## amorphous In-Zn oxide (In:Zn = 1:3), O atom (bonded to 3 In and 1 Zn; 3.41 Å from the defect) at an O vacancy holding one H (charge -1; as H on metal; the missing O was bonded to 2 In and 2 Zn; nearest metals Zn at 1.8 Å, In at 2.0 Å, In at 2.3 Å, Zn at 2.4 Å and Zn at 3.3 Å)
HSE06 on r2SCAN geometries results
remark: such values missed their lab check; a learned potential made the glass; it may ionize in a larger cell; metals trap two of the electrons, and in HSE06 such forms are almost never as stable as charge +1; the sign means little, as η is near 1
oxygen-17 quadrupolar coupling C_Q: 1.61 MHz

## amorphous 1:1:2 indium-gallium-zinc oxide, O atom (bonded to 2 In, 1 Ga and 1 Zn; 2.91 Å from the defect) at an O vacancy (charge +2; the missing O was bonded to 1 Ga and 2 Zn; nearest metals Zn at 1.9 Å, Zn at 2.1 Å, Ga at 2.6 Å, Ga at 3.1 Å and Zn at 3.2 Å)
LAK on r2SCAN geometries results
remark: such values missed their lab check; a learned potential made the glass
oxygen-17 quadrupolar coupling C_Q: 3.53 MHz

## a-InZnO (In:Zn = 1:5), O atom (bonded to 2 In and 2 Zn; 2.74 Å from the defect) at an O vacancy (charge +2; the missing O was bonded to 3 In and 2 Zn; nearest metals In at 2.5 Å, In at 2.5 Å, Zn at 2.5 Å, In at 2.6 Å and Zn at 2.7 Å)
r2SCAN results
remark: such values missed their lab check; a learned potential made the glass
oxygen-17 quadrupolar coupling C_Q: 3.92 MHz
asymmetry ηQ of the quadrupole coupling tensor: 0.34

## amorphous Ga-Zn oxide (Ga:Zn = 5:1), O atom (bonded to 1 Ga and 2 Zn; to 1 Ga and 3 Zn without the defect; 3.02 Å from the defect) at an O vacancy holding one H (charge +1; as H on metal; the missing O was bonded to 2 Ga and 2 Zn; nearest metals Ga at 1.9 Å, Zn at 2.0 Å, Zn at 2.3 Å, Ga at 2.4 Å and Ga at 3.2 Å)
HSE06 on r2SCAN geometries results
remark: such values missed their lab check; a learned potential made the glass
oxygen-17 quadrupolar coupling C_Q: 4.60 MHz